r²SCAN+D4 gives CsCd2GaSe4 [I-42m] (remark: doubtful) a long-wavelength refractive index (mean over directions) of 2.637.